Computed values

(10-10) CoAg surface [R-3m], 4.6 Å film by DFT-PBEsol → magnetization M 0.9 μB per atom